Relaxed structures from a DFT study of Ruddlesden-Popper Ca4Hf3O10; (001) film at +2% biaxial strain

They can include metastable forms, forms that only their symmetry keeps from distorting, and reference structures, such as a clean host or a free molecule. Many lattices were held, and may come from another functional. Learned potentials proposed many of the starting structures, and made any amorphous part.

A crystal, started in the Ruddlesden–Popper n = 3 structure (Ca4Hf3O10), loosely relaxed in PBEsol while clamped as a (001) film:
{"group": "Pc", "cell": {"a": 13.94, "b": 5.763, "c": 5.763, "beta": 101.6}, "sites": [["Ca", "2a", 0.1347, 0.2441, 0.0135], ["Ca", "2a", 0.415, 0.2628, 0.1533], ["Ca", "2a", 0.5816, 0.2347, 0.7333], ["Ca", "2a", 0.855, 0.243, 0.9627], ["Hf", "2a", 0.291, 0.2522, 0.6338], ["Hf", "2a", 0.71, 0.2511, 0.3438], ["Hf", "2a", 0.9996, 0.2522, 0.49], ["O", "2a", 0.0299, 0.4529, 0.2085], ["O", "2a", 0.1439, 0.1515, 0.5962], ["O", "2a", 0.2635, 0.4514, 0.9344], ["O", "2a", 0.321, 0.0381, 0.3751], ["O", "2a", 0.4327, 0.3507, 0.7609], ["O", "2a", 0.5687, 0.1508, 0.3229], ["O", "2a", 0.6831, 0.4514, 0.0354], ["O", "2a", 0.7427, 0.0468, 0.661], ["O", "2a", 0.8563, 0.3544, 0.3803], ["O", "2a", 0.972, 0.0506, 0.7787]]}

A crystal, started in the Ruddlesden–Popper n = 3 structure (8 Ca, 6 Hf and 20 O atoms), loosely relaxed in PBEsol while clamped as a (001) film:
34
Lattice="4.0752 4.0752 0 4.0752 -4.0752 0 -1.973 -2.0063 -13.6568" pbc="T T T"
Hf 2.104 -1.983 -13.618
Hf 2.084 2.01 -13.612
O 2.416 -4.089 -13.211
O 4.106 -1.683 -13.22
Ca 4.25 -3.891 -11.693
O 1.487 -1.794 -11.661
Ca 4.367 0.144 -11.696
O 2.355 1.427 -11.658
O 2.473 -4.085 -10.104
O 4.127 -1.654 -10.113
Hf 2.067 -2.059 -9.677
Hf 2.071 1.996 -9.675
O 0.048 -2.421 -9.277
O 1.706 -0.015 -9.274
Ca 3.841 -4.25 -7.941
Ca 3.979 -0.285 -7.946
O 2.68 -2.281 -7.741
O 5.928 -1.471 -7.734
O 0.626 -0.238 -5.875
O 3.898 0.576 -5.883
Ca 1.826 -2.195 -5.679
Ca 1.909 1.728 -5.667
O 3.765 -2.057 -4.314
O 6.164 -0.396 -4.313
Hf 0.002 -0.091 -3.938
Hf 4.109 -0.03 -3.947
O 4.58 2.014 -3.553
O 2.1 0.332 -3.543
Ca 2.261 -1.902 -2.051
O 3.81 -3.611 -1.946
O 4.372 -0.519 -1.93
Ca 5.893 -2.257 -1.797
O 1.998 -0.38 -0.354
O 3.59 2.001 -0.326

A crystal, started in the Ruddlesden–Popper n = 3 structure (Ca4Hf3O10), relaxed in PBEsol while clamped as a (001) film:
{"group": "P2_1/c", "cell": {"a": 13.958, "b": 5.763, "c": 5.763, "beta": 101.31}, "sites": [["Ca", "4e", 0.0853, 0.0182, 0.2541], ["Ca", "4e", 0.3579, 0.0095, 0.4766], ["Hf", "2b", 0.5, 0, 0], ["Hf", "4e", 0.2117, 0.5025, 0.3604], ["O", "4e", 0.0702, 0.0989, 0.8383], ["O", "4e", 0.1828, 0.7034, 0.0535], ["O", "4e", 0.2426, 0.2024, 0.1773], ["O", "4e", 0.3569, 0.6064, 0.3931], ["O", "4e", 0.4686, 0.2054, 0.28]]}

A crystal, started in the Ruddlesden–Popper n = 3 structure (Ca4Hf3O10), relaxed in r2SCAN+rVV10 while clamped as a (001) film:
{"group": "P2_1/c", "cell": {"a": 13.98, "b": 5.764, "c": 5.764, "beta": 101.3}, "sites": [["Ca", "4e", 0.0854, 0.017, 0.2555], ["Ca", "4e", 0.358, 0.009, 0.4768], ["Hf", "2b", 0.5, 0, 0], ["Hf", "4e", 0.212, 0.5023, 0.361], ["O", "4e", 0.0704, 0.0976, 0.836], ["O", "4e", 0.1836, 0.7042, 0.0547], ["O", "4e", 0.2427, 0.2032, 0.1761], ["O", "4e", 0.357, 0.605, 0.3942], ["O", "4e", 0.4692, 0.205, 0.2805]]}

A crystal, started in the Ruddlesden–Popper n = 3 structure (Ca4Hf3O10), relaxed in LDA while clamped as a (001) film:
{"group": "P2_1/c", "cell": {"a": 13.805, "b": 5.711, "c": 5.711, "beta": 101.28}, "sites": [["Ca", "4e", 0.0852, 0.0171, 0.2536], ["Ca", "4e", 0.3577, 0.0105, 0.479], ["Hf", "2b", 0.5, 0, 0], ["Hf", "4e", 0.2116, 0.5025, 0.3611], ["O", "4e", 0.0698, 0.1019, 0.8409], ["O", "4e", 0.1817, 0.7032, 0.0533], ["O", "4e", 0.2434, 0.2018, 0.1788], ["O", "4e", 0.3568, 0.6101, 0.3912], ["O", "4e", 0.4675, 0.205, 0.28]]}
